DFT results

SrLa2Ni2 (P4/mbm) by r2SCAN → unscreened plasma energy of free electrons 2.70 eV, least unscreened plasma energy over polarisations 2.61 eV, lowest plasmon 10.19 eV, plasmonic quality −ε1/ε2 at 633 nm 0.18, sunlight absorbed by an opaque piece 41 %, daylight through a 10 nm film 25 %
Cs2KPuCl6 (P21/c) by r2SCAN+U → computed band gap 2.1 eV
Sb2AsSe (Cm) by r2SCAN+rVV10 → interband ε2 (0.5 eV) 43, interband ε2 (0.75 eV) 42, interband ε2 (1 eV) 37, interband ε2 (1.25 eV) 39, interband ε2 (1.5 eV) 32, interband ε2 (2 eV) 29
C4H6N2O7SSr (P-1) by r2SCAN+rVV10 shifted to the HSE06 gap → refractive index at 589 nm (at 25° from a) 1.58, refractive index at 589 nm (at 43° from b) 1.75, refractive index at 589 nm (at 48° from b) 1.87
Pd9Zn2In (P4/mmm) by r2SCAN → volume 15 Å³ per atom
K2NdYS4 (P2/m) by r2SCAN+rVV10 → mean electron mass 0.60 electron masses
ordered Sr0.5Ca0.5O2 (C2/m) by r2SCAN shifted to the HSE06 gap → refractive index at 589 nm (at 36° from c) 1.68, refractive index at 589 nm (along b) 1.69, refractive index at 589 nm (at 34° from a) 1.87
Sc4NiRh2Ga (R-3m) by r2SCAN → nearest neighbours (Sc–Ni) 2.72 Å, nearest neighbours (Sc–Rh) 2.73 Å, nearest neighbours (Sc–Ga) 2.83 Å
Ag2Zn5 (C2/m) by r2SCAN → reflectance (450 nm) 75 %, reflectance (550 nm) 76 %, reflectance (633 nm) 77 %, reflectance (650 nm) 77 %
KVP4O12 (C2/m) by r2SCAN+U → energy of formation -2.5 eV per atom
Ra3Si4P6 (P21/m) by r2SCAN+rVV10 → energy of formation -0.8 eV per atom
Rb2Hg2Bi (Immm) by r2SCAN+rVV10 → wavelength (dip in reflectance) 450 nm, reflectance (dip in reflectance) 40 %